* amorphous In-Ga-Zn oxide (In:Ga:Zn = 5:1:6), In atom (with a share of the trapped electrons; neighbours O at 2.16, 2.23 and 2.25 Å; nearest metal Zn at 2.83 Å; 2.78 Å from the defect) at interstitial H (charge -1; as a hydroxyl; nearest metals Zn at 2.4 Å, Ga at 2.5 Å, Zn at 2.6 Å, In at 2.8 Å and In at 3.0 Å): r²SCAN (remark: such values missed their lab check, which had only other elements; a learned potential made the glass; it may ionize in a larger cell; metals trap two of the electrons, and in HSE06 such forms are almost never as stable as charge +1) indium-115 quadrupolar coupling C_Q -262 MHz, electric field gradient asymmetry parameter 0.76
* In-Ga-Zn oxide (amorphous, 2:2:1 metal atomic ratio), In atom (bonded to 5 O; 3.65 Å from the defect) at interstitial H (charge -1; as H on metal; nearest metals Zn at 1.6 Å, In at 2.3 Å, In at 2.6 Å, Ga at 3.4 Å and In at 3.6 Å): LAK on r2SCAN geometries (remark: such values missed their lab check, which had only other elements; a learned potential made the glass; usually not the lowest form at this charge) indium-115 quadrupolar coupling C_Q -155 MHz
* amorphous In-Ga-O with In:Ga = 1:5, In atom (bonded to 6 O at 2.13 to 2.64 Å), pristine, quenched model 2: HSE06 on r2SCAN geometries (remark: such values missed their lab check, which had only other elements; a learned potential made the glass) indium-115 quadrupolar coupling C_Q 303 MHz
* In-Ga-Zn oxide (amorphous, 1:1:2 metal atomic ratio), In atom (bonded to 5 O at 2.03 to 2.50 Å), pristine, quenched model 1: LAK on r2SCAN geometries (remark: such values missed their lab check, which had only other elements; a learned potential made the glass) indium-115 quadrupolar coupling C_Q -205 MHz
* In-Ga-Zn oxide (amorphous, 3:1:2 metal atomic ratio), In atom (bonded to 6 O at 2.07 to 2.39 Å), pristine, quenched model 5: HSE06 on r2SCAN geometries (remark: such values missed their lab check, which had only other elements; a learned potential made the glass) indium-115 quadrupolar coupling C_Q -241 MHz
* a-In2O3, In atom (bonded to 6 O at 2.06 to 2.53 Å), pristine, quenched model 4: r²SCAN (remark: such values missed their lab check, which had only other elements; a learned potential made the glass) indium-115 quadrupolar coupling C_Q 226 MHz, electric field gradient asymmetry parameter 0.71
* amorphous In-Ga oxide (In:Ga = 3:1), In atom (bonded to 6 O at 2.04 to 2.29 Å), defect-free, quenched sample 1: r²SCAN (remark: such values missed their lab check, which had only other elements; a learned potential made the glass) indium-115 quadrupolar coupling C_Q -209 MHz, electric field gradient asymmetry parameter 0.34
* amorphous In-Ga-Zn oxide (In:Ga:Zn = 10:1:1), In atom (bonded to 6 O; 3.92 Å from the defect) at interstitial H (charge -1; as H on metal; nearest metals In at 1.8 Å, In at 2.7 Å, In at 2.7 Å, In at 3.1 Å and In at 3.1 Å): HSE06 on r2SCAN geometries (remark: such values missed their lab check, which had only other elements; a learned potential made the glass; usually not the lowest form at this charge) indium-115 quadrupolar coupling C_Q -237 MHz
* amorphous In-Ga-O with In:Ga = 1:2, In atom (bonded to 5 O at 2.01 to 2.26 Å), pristine, quenched model 2: r2SCAN with semicore states (remark: such values missed their lab check, which had only other elements; a learned potential made the glass) indium-115 quadrupolar coupling C_Q -442 MHz
* amorphous In-Ga-O with In:Ga = 1:1, In atom (bonded to 6 O; 3.15 Å from the defect) at interstitial H (charge -1; as a hydroxyl; nearest metals Ga at 2.4 Å, In at 2.6 Å, Ga at 2.9 Å, Ga at 3.0 Å and Ga at 3.1 Å): HSE06 on r2SCAN geometries (remark: such values missed their lab check, which had only other elements; a learned potential made the glass; metals trap two of the electrons, and in HSE06 such forms are almost never as stable as charge +1; includes a lasting rearrangement of the glass; the sign means little, as η is near 1) indium-115 quadrupolar coupling C_Q -129 MHz
* underdense amorphous InGaZnO4 of density 4.75 g/cm³, In atom (bonded to 6 O; 3.47 Å from the defect) at interstitial H (charge -1; as H on metal; nearest metals Ga at 1.7 Å, Zn at 1.8 Å, Ga at 3.1 Å, In at 3.4 Å and In at 3.5 Å): LAK on r2SCAN geometries (remark: such values missed their lab check, which had only other elements; a learned potential made the glass; usually not the lowest form at this charge) indium-115 quadrupolar coupling C_Q -214 MHz
* In-Ga-Zn oxide (amorphous, 2:1:1 metal atomic ratio), In atom (bonded to 5 O; 3.21 Å from the defect) at interstitial H (charge -1; as H on metal; nearest metals Zn at 1.5 Å, Ga at 2.1 Å, In at 2.6 Å, In at 3.2 Å and Ga at 3.5 Å): LAK on r2SCAN geometries (remark: such values missed their lab check, which had only other elements; a learned potential made the glass; usually not the lowest form at this charge) indium-115 quadrupolar coupling C_Q -248 MHz
* In-Ga-Zn oxide (amorphous, 4:2:3 metal atomic ratio), In atom (bonded to 5 O; to 6 O without the defect; 3.99 Å from the defect) at an O vacancy (charge +2; the missing O was bonded to 1 In, 2 Ga and 1 Zn; nearest metals In at 2.2 Å, Ga at 2.2 Å, Ga at 2.4 Å, Zn at 3.1 Å and Ga at 3.2 Å): HSE06 on r2SCAN geometries (remark: such values missed their lab check, which had only other elements; a learned potential made the glass; the structure isn't a minimum in HSE06) indium-115 quadrupolar coupling C_Q -278 MHz
* amorphous In-Zn oxide (In:Zn = 1:3), In atom (neighbours O at 2.09, 2.13, 2.19, 2.20 and 2.28 Å; H at 2.00 Å; nearest metal Zn at 2.82 Å; 2.0 Å from the defect) at interstitial H (charge -1; as H on metal; nearest metals In at 2.0 Å, In at 2.1 Å, Zn at 2.4 Å, Zn at 2.6 Å and Zn at 2.7 Å): r²SCAN (remark: such values missed their lab check, which had only other elements; a learned potential made the glass; usually not the lowest form at this charge) indium-115 quadrupolar coupling C_Q 122 MHz, electric field gradient asymmetry parameter 0.63
* amorphous In-Ga-Zn oxide (In:Ga:Zn = 2:1:2), In atom (bonded to 5 O; 3.08 Å from the defect) at interstitial H (charge -1; as a hydroxyl; nearest metals Zn at 2.5 Å, In at 2.7 Å, Ga at 2.7 Å, Ga at 2.9 Å and Ga at 3.0 Å): LAK on r2SCAN geometries (remark: such values missed their lab check, which had only other elements; a learned potential made the glass; it may ionize in a larger cell; metals trap two of the electrons, and in HSE06 such forms are almost never as stable as charge +1; includes a lasting rearrangement of the glass) indium-115 quadrupolar coupling C_Q 224 MHz
* amorphous In-Zn-O with In:Zn = 2:1, In atom (bonded to 5 O; 2.07 Å from the defect) at an O vacancy (charge +2; the missing O was bonded to 3 In and 1 Zn; nearest metals In at 2.1 Å, In at 2.2 Å, Zn at 2.3 Å, In at 2.7 Å and Zn at 3.2 Å): LAK on r2SCAN geometries (remark: such values missed their lab check, which had only other elements; a learned potential made the glass; includes a lasting rearrangement of the glass; the sign means little, as η is near 1) indium-115 quadrupolar coupling C_Q -320 MHz
* In-Ga-Zn oxide (amorphous, 2:1:3 metal atomic ratio), In atom (bonded to 6 O; 3.39 Å from the defect) at interstitial H (charge -1; as H on metal; nearest metals Zn at 1.6 Å, Zn at 1.7 Å, In at 2.9 Å, In at 3.1 Å and Zn at 3.3 Å): r²SCAN (remark: such values missed their lab check, which had only other elements; a learned potential made the glass; usually not the lowest form at this charge) indium-115 quadrupolar coupling C_Q 95 MHz, electric field gradient asymmetry parameter 0.17
* amorphous In-Ga-Zn oxide (In:Ga:Zn = 4:1:1), In atom (bonded to 5 O; to 6 O without the defect; 2.49 Å from the defect) at an O vacancy holding two H (charge 0; as two H on metals; the missing O was bonded to 2 In, 1 Ga and 1 Zn; nearest metals Ga at 2.0 Å, In at 2.4 Å, Zn at 2.4 Å, In at 2.5 Å and In at 3.2 Å): r²SCAN (remark: such values missed their lab check, which had only other elements; a learned potential made the glass) indium-115 quadrupolar coupling C_Q 257 MHz, electric field gradient asymmetry parameter 0.47
* amorphous In-Zn-O with In:Zn = 1:5, In atom (bonded to 5 O at 2.03 to 2.27 Å), pristine, quenched model 1: r²SCAN (remark: such values missed their lab check, which had only other elements; a learned potential made the glass) indium-115 quadrupolar coupling C_Q -321 MHz, electric field gradient asymmetry parameter 0.71
* amorphous In-Zn-O with In:Zn = 5:1, In atom (bonded to 5 O and 1 H; to 5 O without the defect; 2.02 Å from the defect) at interstitial H (charge -1; as H on metal; nearest metals In at 2.0 Å, In at 2.0 Å, In at 2.7 Å, In at 3.1 Å and In at 3.2 Å): LAK on r2SCAN geometries (remark: such values missed their lab check, which had only other elements; a learned potential made the glass; usually not the lowest form at this charge; includes a lasting rearrangement of the glass) indium-115 quadrupolar coupling C_Q 89 MHz
* In-Ga-Zn oxide (amorphous, 1:2:1 metal atomic ratio), In atom (neighbours O at 2.02, 2.05, 2.23, 2.29, 2.33 and 2.60 Å; nearest metal Ga at 3.24 Å; 2.66 Å from the defect) at interstitial H (charge +1; as a hydroxyl; nearest metals Ga at 2.5 Å, In at 2.7 Å, Zn at 2.7 Å, In at 2.9 Å and Ga at 2.9 Å): LAK on r2SCAN geometries (remark: such values missed their lab check, which had only other elements; a learned potential made the glass) indium-115 quadrupolar coupling C_Q -401 MHz, electric field gradient asymmetry parameter 0.29
* amorphous In-Ga-Zn oxide (In:Ga:Zn = 1:3:2), In atom (with a share of the trapped electrons; neighbours O at 2.06, 2.17, 2.24 and 2.43 Å; nearest metal Ga at 2.57 Å; 4.96 Å from the defect) at an O vacancy holding one H (charge -1; as H on metal; the missing O was bonded to 2 Ga and 1 Zn; nearest metals Zn at 1.9 Å, Ga at 2.0 Å, Ga at 2.7 Å, Ga at 3.2 Å and In at 3.4 Å): LAK on r2SCAN geometries (remark: such values missed their lab check, which had only other elements; a learned potential made the glass; metals trap two of the electrons, and in HSE06 such forms are almost never as stable as charge +1) indium-115 quadrupolar coupling C_Q 520 MHz, electric field gradient asymmetry parameter 0.78
* amorphous In-Zn-O with In:Zn = 1:1, In atom (bonded to 5 O; 2.36 Å from the defect) at an O vacancy (charge 0; the missing O was bonded to 4 In; nearest metals In at 1.9 Å, In at 2.1 Å, In at 2.2 Å, In at 2.4 Å and Zn at 3.5 Å): LAK on r2SCAN geometries (remark: such values missed their lab check, which had only other elements; a learned potential made the glass; it may ionize in a larger cell) indium-115 quadrupolar coupling C_Q 157 MHz
* amorphous In-Ga-Zn oxide (In:Ga:Zn = 3:1:1), In atom (bonded to 5 O at 2.02 to 2.55 Å), defect-free, quenched sample 1: r²SCAN (remark: such values missed their lab check, which had only other elements; a learned potential made the glass; the sign means little, as η is near 1) indium-115 quadrupolar coupling C_Q -322 MHz, electric field gradient asymmetry parameter 0.97
* amorphous In-Ga-Zn oxide (In:Ga:Zn = 5:1:3), In atom (with a share of the trapped electrons; neighbours O at 2.10, 2.11, 2.28 and 2.30 Å; nearest metal In at 2.80 Å; 2.7 Å from the defect) at interstitial H (charge -1; as a hydroxyl; nearest metals Ga at 2.4 Å, Ga at 2.6 Å, Zn at 2.6 Å, In at 2.7 Å and In at 2.8 Å): HSE06 on r2SCAN geometries (remark: such values missed their lab check, which had only other elements; a learned potential made the glass; it may ionize in a larger cell; metals trap two of the electrons, and in HSE06 such forms are almost never as stable as charge +1; includes a lasting rearrangement of the glass) indium-115 quadrupolar coupling C_Q 297 MHz, electric field gradient asymmetry parameter 0.30
* amorphous In-Ga-O with In:Ga = 2:1, In atom (with a share of the trapped electrons; neighbours O at 2.07, 2.18, 2.27 and 2.62 Å; nearest metal In at 2.78 Å; 2.53 Å from the defect) at interstitial H (charge -1; as a hydroxyl; nearest metals Ga at 2.4 Å, In at 2.5 Å, Ga at 2.6 Å, In at 2.6 Å and In at 2.7 Å): r²SCAN (remark: such values missed their lab check, which had only other elements; a learned potential made the glass; metals trap two of the electrons, and in HSE06 such forms are almost never as stable as charge +1) indium-115 quadrupolar coupling C_Q -414 MHz, electric field gradient asymmetry parameter 0.43